PET-OMAD-S (machine-learned potential) predicts that InNb2 (I4/mmm) has a shear modulus (Hill average) of 46.09 GPa, a Young's modulus (Hill average) of 124.0 GPa, an elastic constant C11 of 177.6 GPa, an elastic constant C12 of 150.5 GPa, an elastic constant C13 of 93.73 GPa and an elastic constant C33 of 182.4 GPa. PET-OMAD-S (machine-learned potential) predicts that C2TiZr2 (P4/mbm) has a shear modulus (Hill average) of 115.5 GPa, a Young's modulus (Hill average) of 287.5 GPa, an elastic constant C11 of 352.7 GPa, an elastic constant C12 of 118.4 GPa, an elastic constant C13 of 96.90 GPa and an elastic constant C33 of 359.0 GPa. DFT (PBEsol) gives Ag2Mg2P4Sr3 (P-3m1) a shear modulus (Hill average) of 41.12 GPa, a Young's modulus (Hill average) of 100.8 GPa, an elastic constant C11 of 132.2 GPa, an elastic constant C12 of 44.91 GPa and an elastic constant C13 of 30.59 GPa. r2SCAN+D3(BJ) gives 1T-zirconium(IV) selenide (under 0.5 GPa) a shear modulus (Hill average) of 26.20 GPa, a Young's modulus (Hill average) of 64.07 GPa, an elastic constant C11 of 121.7 GPa, an elastic constant C12 of 25.74 GPa and an elastic constant C13 of 11.38 GPa. MACE-MPA-0 (machine-learned potential) predicts that Al2Co5Zr (R-3m) has a shear modulus (Hill average) of 67.10 GPa, a Young's modulus (Hill average) of 180.7 GPa, an elastic constant C11 of 312.6 GPa, an elastic constant C12 of 142.5 GPa, an elastic constant C13 of 129.2 GPa and an elastic constant C33 of 339.8 GPa. DFT (r2SCAN) predicts that MgIn2SiN4 (I-42m) has a shear modulus (Hill average) of 78.15 GPa, a Young's modulus (Hill average) of 201.7 GPa, an elastic constant C11 of 237.7 GPa, an elastic constant C12 of 114.3 GPa and an elastic constant C13 of 135.5 GPa. EAM (force field) predicts that Fe3Ta2Zr (P4/mmm) has a shear modulus (Hill average) of 51.28 GPa, a Young's modulus (Hill average) of 138.4 GPa, an elastic constant C11 of 195.1 GPa, an elastic constant C12 of 145.4 GPa, an elastic constant C13 of 137.3 GPa and an elastic constant C33 of 161.4 GPa. PET-OMat-S (machine-learned potential) predicts that AlCoErGa (Cmc2_1) has a shear modulus (Hill average) of 40.45 GPa, a Young's modulus (Hill average) of 105.7 GPa, a Poisson's ratio (Hill average) of 0.307, a longitudinal speed of sound in a polycrystal of 4.310 km/s, a transverse speed of sound in a polycrystal of 2.275 km/s and an elastic Debye temperature of 293.6 K. EAM (force field) gives Ta4W5 (P-3m1) a shear modulus (Hill average) of 109.9 GPa, a Young's modulus (Hill average) of 287.3 GPa, an elastic constant C11 of 405.7 GPa, an elastic constant C12 of 178.6 GPa, an elastic constant C13 of 165.0 GPa and an elastic constant C33 of 409.4 GPa. PET-OMat-S (machine-learned potential) gives F6SrV (Fm-3m) (in the unit cell of SrMoF6) a shear modulus (Hill average) of 14.17 GPa, a Young's modulus (Hill average) of 36.92 GPa, an elastic constant C11 of 68.80 GPa, an elastic constant C12 of 12.49 GPa, an elastic constant C44 of 8.60 GPa and a Poisson's ratio (Hill average) of 0.303. PET-OMat-S (machine-learned potential) gives AsP3S8Se8Tl4 (C2) a shear modulus (Hill average) of 6.76 GPa, a Young's modulus (Hill average) of 16.56 GPa, a Poisson's ratio (Hill average) of 0.225, a longitudinal speed of sound in a polycrystal of 2.094 km/s, a transverse speed of sound in a polycrystal of 1.247 km/s and an elastic Debye temperature of 132.5 K. PET-OMAD-S (machine-learned potential) gives TaW3 (Immm) a shear modulus (Hill average) of 100.9 GPa, a Young's modulus (Hill average) of 268.5 GPa, a Poisson's ratio (Hill average) of 0.331, a longitudinal speed of sound in a polycrystal of 4.596 km/s, a transverse speed of sound in a polycrystal of 2.313 km/s and an elastic Debye temperature of 305.7 K. SevenNet-0 (machine-learned potential) gives Nb2PdTa8 (C2/m) a shear modulus (Hill average) of 19.36 GPa, a Young's modulus (Hill average) of 56.19 GPa, a Poisson's ratio (Hill average) of 0.451, a longitudinal speed of sound in a polycrystal of 3.854 km/s, a transverse speed of sound in a polycrystal of 1.152 km/s and an elastic Debye temperature of 149.1 K. PET-MAD-S 1.6 (machine-learned potential) predicts that Al4As3GaN2 (I-4m2) has a shear modulus (Hill average) of 59.21 GPa, a Young's modulus (Hill average) of 148.7 GPa, an elastic constant C11 of 185.2 GPa, an elastic constant C12 of 47.17 GPa, an elastic constant C13 of 75.84 GPa and an elastic constant C33 of 145.4 GPa. PET-OMAD-S (machine-learned potential) predicts that Pb3Se2Te2Zn (Pmm2) has a shear modulus (Hill average) of 17.01 GPa, a Young's modulus (Hill average) of 43.75 GPa, a Poisson's ratio (Hill average) of 0.286, a longitudinal speed of sound in a polycrystal of 2.721 km/s, a transverse speed of sound in a polycrystal of 1.489 km/s and an elastic Debye temperature of 159.5 K. DFT (r2SCAN) gives vanadium monoarsenide (I4_1md) a shear modulus (Hill average) of 93.06 GPa, a Young's modulus (Hill average) of 233.9 GPa, an elastic constant C11 of 267.2 GPa, an elastic constant C12 of 143.3 GPa, an elastic constant C13 of 104.5 GPa and an elastic constant C33 of 220.5 GPa. MACE-MPA-0 (machine-learned potential) gives C3Cr2Ti2 (R3m) a shear modulus (Hill average) of 93.83 GPa, a Young's modulus (Hill average) of 244.0 GPa, an elastic constant C11 of 347.2 GPa, an elastic constant C12 of 114.8 GPa, an elastic constant C13 of 135.2 GPa and an elastic constant C33 of 372.4 GPa. r2SCAN+D3(BJ) gives ScSeCl (Pmmn) a shear modulus (Hill average) of 19.88 GPa, a Young's modulus (Hill average) of 49.58 GPa and a Poisson's ratio (Hill average) of 0.247. PET-OMat-S (machine-learned potential) predicts that InGa3N4 (Pmm2) has a shear modulus (Hill average) of 88.86 GPa, a Young's modulus (Hill average) of 222.7 GPa, a Poisson's ratio (Hill average) of 0.253, a Vickers hardness (empirical estimate) of 13.42 GPa, a longitudinal speed of sound in a polycrystal of 6.591 km/s and a transverse speed of sound in a polycrystal of 3.790 km/s. MACE-MPA-0 (machine-learned potential) predicts that BCNb4Si2 (P312) has a shear modulus (Hill average) of 81.25 GPa, a Young's modulus (Hill average) of 206.9 GPa, an elastic constant C11 of 212.9 GPa, an elastic constant C12 of 77.89 GPa, an elastic constant C13 of 140.7 GPa and an elastic constant C33 of 283.8 GPa. PET-OMat-S (machine-learned potential) predicts that GaNb (Pnma) has a shear modulus (Hill average) of 72.15 GPa, a Young's modulus (Hill average) of 186.1 GPa, a highest zone-centre vibration of the computed cell of 280.9 cm⁻¹, a Poisson's ratio (Hill average) of 0.290, a longitudinal speed of sound in a polycrystal of 5.524 km/s and a transverse speed of sound in a polycrystal of 3.006 km/s. DFT (PBEsol) predicts that B2GaP2Sb (P3m1) has a shear modulus (Hill average) of 79.63 GPa, a Young's modulus (Hill average) of 191.9 GPa, an elastic constant C11 of 214.0 GPa, an elastic constant C12 of 54.88 GPa, an elastic constant C13 of 44.28 GPa and an elastic constant C33 of 262.0 GPa. PET-OMat-S (machine-learned potential) predicts that FeNi3 (Pmmm) has a shear modulus (Hill average) of 89.96 GPa, a Young's modulus (Hill average) of 231.2 GPa, an energy relative to the Pm-3m structure of 33.99 meV/atom, a Poisson's ratio (Hill average) of 0.285, a longitudinal speed of sound in a polycrystal of 5.845 km/s and a transverse speed of sound in a polycrystal of 3.205 km/s. PET-MAD-S 1.6 (machine-learned potential) gives AgMgRbTe2 (Cmme) a shear modulus (Hill average) of 5.44 GPa, a Young's modulus (Hill average) of 14.74 GPa, a Poisson's ratio (Hill average) of 0.355, a longitudinal speed of sound in a polycrystal of 2.306 km/s, a transverse speed of sound in a polycrystal of 1.094 km/s and an elastic Debye temperature of 112.5 K.